Task: estimate the PBEsol result for a (110) slab of NaCaP (sodium calcium phosphide) in No. 216 (slab thickness = 4.7 Å).
Answer: surface energy σ 0.6 J m-2

Q: What does PBEsol give for the (010) surface of K3LaF6 in C2/m (6.7 Å film)?
A: The surface energy σ is 0.2 J m-2.

Task: estimate the HSE06 result for a (11-20) slab of TiTaZnC (titanium tantalum zinc carbide) in No. 160 (slab thickness = 6.1 Å) (remark: doubtful: it includes the strain energy of another functional's geometry).
Answer: surface energy σ 2.5 J m-2

Task: estimate the r2SCAN result for a (10-10) slab of potassium bismuth disulfide (KBiS2) in No. 164 (slab thickness = 10.5 Å).
Answer: surface energy σ 0.3 J m-2